Simulation summary

When an In atom (bonded to 6 O; 3.62 Å from the defect) at interstitial H (charge -1; as H on metal; nearest metals Zn at 1.7 Å, In at 1.8 Å, In at 2.8 Å, Ga at 3.3 Å and Zn at 3.5 Å) in amorphous phase of InGaZnO₄ (3 K/ps quench) is calculated with HSE06 on r2SCAN geometries (remark: such values missed their lab check, which had only other elements; a learned potential made the glass; usually not the lowest form at this charge), the C_Q(¹¹⁵In) is -184 MHz.